Calculated properties

Calculations on Mo2VSi6 [C222] with PET-OMat-S (machine-learned potential) yield a lowest zone-center optical phonon frequency (negative if imaginary) of 177.8 1/cm.